First-principles data

When RuCu (P3m1, no. 156) is calculated with revPBE, the calculated band-gap energy is 0.00 eV. When AgCuPdSb (F4̄3m, no. 216) is calculated with r²SCAN, the calculated band-gap energy is 0.00 eV. When Pb₃Sn₃WO₁₂ (R3, no. 146) is calculated with HSE06@PBE, the calculated band-gap energy is 3.54 eV. When Ca₄BiI₅ (I4/mmm, no. 139) is calculated with HSE06@PBE, the calculated band-gap energy is 2.55 eV.